DFT results

NaTl3Pu2Se6 (C2/m) by r2SCAN+rVV10 -> electron effective mass m* 14.00 m_0
tetragonal InPt9Ta2 (P4/mmm, No. 123) by DFT (r2SCAN) -> minimum Ta–Pt interatomic distance 2.71 Å, minimum Pt–Pt interatomic distance 2.78 Å, minimum Pt–In interatomic distance 2.81 Å
BaSr2PbS4 (Imma) by r2SCAN+rVV10 -> mean Ba Bader volume 26.1 Å³, mean Sr Bader volume 19.1 Å³, mean Pb Bader volume 26.2 Å³, mean S Bader volume 34.1 Å³
tetragonal NiOBr (P4/nmm, No. 129) by r2SCAN+U+rVV10 -> density of states at the Fermi level 0.31 per eV per atom
Rb3Cu2HgF9 (C2) by r2SCAN+U -> net magnetization 0.00 μB/atom
orthorhombic Au3Pd2Ca8 (Cmmm, No. 65) by DFT (r2SCAN) -> density of states at the Fermi level 0.54 per eV per atom
orthorhombic AuTm (Cmcm, No. 63) by DFT (r2SCAN) -> bulk elastic modulus 98 GPa
TaMn2 (P63/mmc) by DFT (r2SCAN) -> bulk elastic modulus 119 GPa